First-principles data

- La2AsSb (Imma): OFR2 (remark: doubtful: it includes the strain energy of another functional's geometry) E_f -1.55 eV per atom
- Nb₂SnTe₆ (C2/m, no. 12): MACE-MPA-0 (machine-learned potential) (remark: doubtful: it includes the strain energy of another functional's geometry) E_f -0.24 eV per atom
- CaAg2Se2 (P-3m1): PBEsol+D3(BJ) (remark: doubtful: it includes the strain energy of another functional's geometry) E_f -0.79 eV per atom
- PtCo₄ (I4/m, no. 87): PET-OMat-S (machine-learned potential) E_f -0.04 eV per atom
- delafossite PtCoO₂: TM (remark: doubtful: it includes the strain energy of another functional's geometry) E_f -0.96 eV per atom
- ordered Zr₀.₈Ti₀.₂Mg (P4/mmm, no. 123): PBEsol E_f 0.15 eV per atom
- Mo4SeTe7 (Pm): LDA (remark: doubtful: it includes the strain energy of another functional's geometry) E_f -0.34 eV per atom
- NbTaGe (I4/mmm, no. 139): r²SCAN E_f -0.37 eV per atom
- Ni₂Cu₂InSn (P6̄m2, no. 187): PBEsol E_f -0.07 eV per atom
- Ca₂In₆Cd (P3̄m1, no. 164): PBEsol E_f -0.30 eV per atom
- Rb2MoBr5I (I4mm): mBEEF (remark: doubtful: it includes the strain energy of another functional's geometry) E_f -1.31 eV per atom
- V₃SSe₅ (Cm, no. 8): PET-OMat-S (machine-learned potential) (remark: doubtful: it includes the strain energy of another functional's geometry) E_f -0.73 eV per atom